DFT-PBEsol run on Fe5Co2Pt2Ni [No. 10] finished: mean distance from Pt to its 13 nearest neighbours = 2.661 Å